- selenium dioxide (SeO2) [P1]: HSE06+D3(BJ) theoretical smallest direct gap 4.798 eV
- Pb2ZnBeAs4 [I-42m], on the lattice of BeZnSn2As4: DFT-HSE06 density of states within about 0.2 eV of the Fermi level 0.020 states/eV per atom
- HgB2GeO6 [R-3]: DFT-r2SCAN mean electron effective mass 0.48 electron masses
- W2ZrNbC4 [Imma], Imma order with 46% unlike pairs: DFT-r2SCAN volume 11 Å³ per atom